formula; symmetry; system; method; remark; top optical phonon [cm⁻¹]
Au4OS; P-43m; -; GGA-PBEsol; without LO-TO splitting; 542
tetragonal Hf2 O9 Pb3 Zr1; P4/mmm, #123; -; MACE-MPA-0 (machine-learned potential); without LO-TO splitting; 751
rhombohedral ZnSiN2 (zinc silicon nitride); R3m, #160; +2.4% biaxial strain in the (0001) plane, other dimensions held; DFT-LDA; without LO-TO splitting; 979
CuAu-I ordered InGaAs2; P-4m2, #115; -; r²SCAN; without LO-TO splitting; 248